First-principles data

| Compound | Symmetry | Method | Remark | Energy of mixing from MnAgIn2Se4 and MnAgIn2S4 in the I-42m structure [meV/atom] |
|---|---|---|---|---|
| monoclinic MnAgIn$_2$SeS$_3$ | Cm, No. 8 | r2SCAN | doubtful: it includes the strain energy of another functional's geometry | 0.647 |